First-principles data

| Crystal | Symmetry | System | Method | Remark | ΔEf [eV/atom] | observed |
|---|---|---|---|---|---|---|
| ReSeTe | R3m | - | r2SCAN meta-GGA | doubtful: it includes the strain energy of another functional's geometry | 0.10 | - |
| TaSiC2 | P3m1, no. 156 | P3m1 configuration, 38% heteroatomic pairs | r2SCAN meta-GGA | doubtful: it includes the strain energy of another functional's geometry | -0.06 | - |
| W2S3Se | P-3m1, no. 164 | - | optB88-vdW | doubtful: it includes the strain energy of another functional's geometry | -0.92 | - |
| CuNi2AgAl4 | P4/mmm | - | PET-OMat-S (machine-learned potential) | - | -0.35 | - |
| Pd4GeSi3 | Pm, no. 6 | - | SCAN | doubtful: it includes the strain energy of another functional's geometry | -0.57 | - |
| MnNbSi | P-62m, no. 189 | - | DFT (PBE) | - | -0.58 | - |
| GeSnSTe | Amm2, no. 38 | - | DFT-LDA | - | -0.36 | - |
| iron monophosphide | P63/mmc, no. 194 | - | MACE-MPA-0 (machine-learned potential) | doubtful: it relaxed to a cell whose proportions differ from the given one's by over 8% | -0.42 | FeP (Pnma): formation enthalpy -0.65 eV/atom (298 K) |
| Ag5Cr2Ni5O12 | C2 | - | PBE+U | - | -1.01 | - |
| RbLiO8Br2 | R3m | - | MACE-MPA-0 (machine-learned potential) | doubtful: it includes the strain energy of another functional's geometry | -0.41 | - |
| scandium aluminate | R32, no. 155 | - | DFT-LDA | doubtful: it includes the strain energy of another functional's geometry | -3.57 | - |
| LiCoMoO4 | P4122 | - | PBE+U | - | -1.93 | - |